First-principles data

Compound, Space group, System, Method, Remark, Conduction-band effective mass [mₑ]
ordered In0.5Ga0.5P3O9, "P1, no. 1", -, DFT (LDA), -, 0.65
Li4TaBiNb2O12, C2, -, DFT-PBEsol, -, 0.62
ordered InSe0.5S0.5, "P3m1, no. 156", "sheet, 3-layer slab", PBE+D3(BJ), -, 0.16
Hf3S5Se, "R3, no. 146", "sheet, 3-layer slab", DFT-PBEsol, -, 0.43
Ag3TeS3Cl, "R3m, no. 160", -, AM05, -, 0.24
Cd2P2O7 (cadmium pyrophosphate), "C2/m, no. 12", -, DFT-PBE, -, 0.40
ordered GaTe0.5Se0.5, "P63mc, no. 186", -, revTPSS, -, 0.13
Zr2SnPtS8, C2/m, "sheet, 2 layers", optB88-vdW, -, 0.60
SnO, -, sheet, DFT-PBEsol, -, 0.55
ordered PbSe0.125S0.375Te0.5, "I4/mmm, no. 139", -, DFT-r2SCAN, -, 0.18
HgSbAsO6, "P312, no. 149", -, DFT-PBE, -, 0.17
LuAlO3 (LuAP), "R32, no. 155", -, DFT (LDA), -, 0.43
Li4PCl, "R-3m, no. 166", -, DFT-PBEsol, -, 0.31
Na2Ga2Si3GeO12, P1, -, DFT-PBEsol, -, 0.40
GeSiP2, Cm, -, r2SCAN+D3(BJ)-ATM, doubtful, 0.37
ordered Hf0.75Zr0.25S2, "P-3m1, no. 164", "sheet, layer number N = 1", revPBE, -, 0.42
ordered Hf0.5Zr0.5O2, "I-4m2, no. 119", -, DFT-r2SCAN, -, 0.68
ordered PbZr0.5Ti0.5O3, "Amm2, no. 38", -, DFT-PBE, doubtful, 0.52
InAl2P2As, P3m1, -, DFT (LDA), -, 0.34
ordered Hf0.8Ti0.2S2, "C2/m, no. 12", -, PBE+D3(BJ), -, 0.76
Na6BiSbO8, "P2, no. 3", -, DFT-PBE, -, 0.43
ordered ZnS0.4Te0.6, "R3m, no. 160", -, DFT (LDA), doubtful: the gap is so narrow that the bands may be inverted, 0.08
Zn2AsI, "P3m1, no. 156", -, DFT-PBE, -, 0.13
ordered Cs0.5K0.5CdCl3, "Fm-3m, no. 225", -, DFT (LDA), -, 0.23